DFT results

Q: What does DFT (r2SCAN) give for Ga2 Li1 Rh1 [Fm$\bar{3}$m]?
A: The electrons' mean free path at 300 K is 5.176 nm.